At the transition-state theory on r2SCAN+rVV10 level, the reaction Si-N + NH3 → Si-NH2 + H-N of one molecule with one Si-N bond in Si3N4 in non-crystalline form (a single typical 1.84 Å bond between the attacked Si (bound to 4 N) and the leaving N (bound to 3 Si, angles to the bond 102° and 118°)) (remark: not checked against measurements; a learned potential made the glass; other bonds change too; may be several orders of magnitude too high; the highest of 2 saddles; the molecule is no longer intact at the start; a higher saddle may lie on the way; no tunnelling or back reaction) shows a lg k at 25 °C (rate constant k in s⁻¹, reactant molecule already beside the bond) of 6.7.
At the RPBE + harmonic transition-state theory on rescaled rev-vdW-DF2 geometries and vibrations level, inward diffusion of O at the Si-terminated C54-TiSi2(111) surface (axes a < b < c, the most weakly bound atom of an adsorbed layer of 10.3 O atoms/nm² (7 per cell), with the others left on the surface, from its most stable site up to 2.15 Å deep to that 2.15 to 4.3 Å deep) (remark: not checked against measurements; the clean surface is partly reconstructed; metastable, as a structure with another adatom moved lies lower; rough, as the saddle is mainly a motion of other atoms) shows a log₁₀(k/s⁻¹) at 200 °C of -5.4, a log₁₀(k/s⁻¹) at 300 °C of -2.2 and a log₁₀(k/s⁻¹) at 400 °C of 0.0.
At the transition-state theory on r2SCAN+rVV10 level, the reaction Si-O + NH3 → Si-NH2 + H-O of one molecule with one Si-O bond in Si4O5N2 in non-crystalline form (scission of a representative 1.61 Å bond, with 3 O and 1 N around the attacked silicon and 2 Si subtending 149° at the leaving oxygen) (remark: not checked against measurements; a learned potential made the glass; may be several orders of magnitude too high; no tunnelling or back reaction) shows a lg k at 25 °C (rate constant k in s⁻¹, reactant molecule already beside the bond) of -27.2 and a base-10 logarithm of the per-bond reaction rate in s⁻¹ under equilibrium with the gas phase (p = 1 bar, T = 25 °C) of -41.2.
According to rev-vdW-DF2 + harmonic transition-state theory, O diffusion toward the bulk at the Si-terminated IrSi(011) surface (axes b < a < c, 1.3 O atoms/nm², from its most stable site up to 2.15 Å deep to that 2.15 to 4.3 Å deep) (remark: not checked against measurements) has a log₁₀(k/s⁻¹) at 200 °C of 5.1, a log₁₀(k/s⁻¹) at 300 °C of 6.5 and a log₁₀(k/s⁻¹) at 400 °C of 7.5.